Computed values

tetragonal Al5Co4Nb in P4/mmm, No. 123 / MACE-MPA-0 (machine-learned potential) (remark: without LO-TO splitting) / highest zone-center phonon 374 cm-1
orthorhombic In6La5Sr in Immm, No. 71 / PBEsol (remark: without LO-TO splitting) / highest zone-center phonon 143 cm-1
monoclinic SnKFBr2 in P2_1/m, No. 11 / rVV10 (remark: without LO-TO splitting) / highest zone-center phonon 399 cm-1
tetragonal Mo5Ta4 in I4/mmm, No. 139 / PET-MAD-S 1.6 (machine-learned potential) (remark: without LO-TO splitting) / highest zone-center phonon 224 cm-1
Sc3Ga4Ge2 in P-62m / PBEsol (remark: without LO-TO splitting) / highest zone-center phonon 255 cm-1
tetragonal AlNb2Ta in P4/mmm, No. 123 / PET-MAD-S 1.6 (machine-learned potential) (remark: without LO-TO splitting) / highest zone-center phonon 292 cm-1
rhombohedral Al2Ag2Co in R3m, No. 160 / PBEsol (remark: without LO-TO splitting) / highest zone-center phonon 332 cm-1
rhombohedral AgNa4Cl5 in R-3m, No. 166 / PET-MAD-S 1.6 (machine-learned potential) (remark: without LO-TO splitting) / highest zone-center phonon 252 cm-1
AuAg2In in I-4m2 / PBEsol (remark: without LO-TO splitting) / highest zone-center phonon 154 cm-1
tetragonal Ga4Rh in P-42_1c, No. 114 / PBEsol (remark: without LO-TO splitting) / highest zone-center phonon 253 cm-1
monoclinic CdSbI in P2_1/m, No. 11 / SevenNet-l3i5+D3(BJ) (machine-learned potential) (remark: doubtful: it relaxed to a cell whose proportions differ from the given one's by over 8%; without LO-TO splitting) / highest zone-center phonon 175 cm-1
Mg2Sc2Pd in I4/mmm / SevenNet-l3i5 (machine-learned potential) (remark: without LO-TO splitting) / highest zone-center phonon 205 cm-1
tetragonal Cu4MnSc5 in P4/mmm, No. 123 / PBEsol (remark: without LO-TO splitting) / highest zone-center phonon 241 cm-1
rhombohedral Sc2Te3 in R-3, No. 148 / MACE-MPA-0 (machine-learned potential) (remark: without LO-TO splitting) / highest zone-center phonon 253 cm-1
monoclinic TaRb2F2Br4 in C2/m, No. 12 / PBEsol (remark: without LO-TO splitting) / highest zone-center phonon 588 cm-1
tetragonal Mo4VTa5 in P4/mmm, No. 123 / PBEsol (remark: without LO-TO splitting) / highest zone-center phonon 252 cm-1
TiAgCuAl in P4mm / PBEsol (remark: without LO-TO splitting) / highest zone-center phonon 309 cm-1
Sc4Cu2ZnAl in R-3m / PET-MAD-S 1.6 (machine-learned potential) (remark: without LO-TO splitting) / highest zone-center phonon 307 cm-1
trigonal Co4Fe3Ge2 in P-3m1, No. 164 / PET-OMat-S (machine-learned potential) (remark: without LO-TO splitting) / highest zone-center phonon 250 cm-1
rhombohedral Ni4Pd2Pt in R3m, No. 160 / MACE-MPA-0 (machine-learned potential) (remark: without LO-TO splitting) / highest zone-center phonon 265 cm-1
monoclinic ZrHf2S4Te2 in C2/m, No. 12 / rVV10 (remark: without LO-TO splitting) / highest zone-center phonon 299 cm-1
Fe8Al3 in R-3m / SevenNet-l3i5 (machine-learned potential) (remark: without LO-TO splitting) / highest zone-center phonon 385 cm-1
Pd2NiAu in R-3m / PBEsol (remark: without LO-TO splitting) / highest zone-center phonon 255 cm-1
TeSO4 in Ima2 / PBEsol (remark: without LO-TO splitting) / highest zone-center phonon 930 cm-1
CdZn4S5 in Imm2 / Stillinger-Weber (force field) (remark: without LO-TO splitting) / highest zone-center phonon 465 cm-1
orthorhombic SnPb4Te5 in Immm, No. 71 / SevenNet-l3i5 (machine-learned potential) (remark: without LO-TO splitting) / highest zone-center phonon 113 cm-1
hexagonal InTi4GeC2 in P-6m2, No. 187 / PBEsol (remark: without LO-TO splitting) / highest zone-center phonon 649 cm-1
rhombohedral Al4AgLaGe2 in R-3m, No. 166 / PBEsol (remark: without LO-TO splitting) / highest zone-center phonon 283 cm-1
orthorhombic Ga2ZnSr in Cmcm, No. 63 / PBEsol (remark: without LO-TO splitting) / highest zone-center phonon 201 cm-1
orthorhombic Ti2N2O in Cmc2_1, No. 36 / SevenNet-l3i5 (machine-learned potential) (remark: without LO-TO splitting) / highest zone-center phonon 782 cm-1
trigonal Co2Rh3Ru in P3m1, No. 156 / MACE-MPA-0 (machine-learned potential) (remark: without LO-TO splitting) / highest zone-center phonon 254 cm-1
rhombohedral Bi2Mg3 in R-3c, No. 167 / PET-MAD-S 1.6 (machine-learned potential) (remark: without LO-TO splitting) / highest zone-center phonon 256 cm-1